Calculated properties

| formula | case | method | remark | defect level (+2/+1) above EV of a-InGaZn4O7 [eV] |
|---|---|---|---|---|
| O-deficient site (V_O) with added H close to the a-Al2O3/a-InGaZn4O7 interface | at a depth of 0.1 Å in amorphous Al2O3 from interface 1 | r2SCAN meta-GGA | one site in one model; one charge is only metastable; the glass itself may hold the carrier; the passivant doesn't stay bonded at the defect; includes a wider rearrangement of the stack; its depth differs with its charge; the same calculation in HSE06 missed its lab check | -0.46 |